Simulation summary

Crystal & Case & Functional & log10 k$_{fwd}$ (s⁻¹) at 200 °C & log10 k$_{fwd}$ (s⁻¹) at 300 °C & log10 k$_{fwd}$ (s⁻¹) at 400 °C & log10 of the reverse rate coefficient in s⁻¹ per surface site at 300 °C, for unit coverages of the reacting species \\
\hline
cyclo[CH(O)CH$_{2}$CH$_{2}$CHCHCH]* → chd* + O* on Ru(0001) & chd: 1,3-cyclohexadiene & harmonic transition-state theory on RPBE//rev-vdW-DF2 & 7.2 & 8.4 & 9.2 & 1.3 \\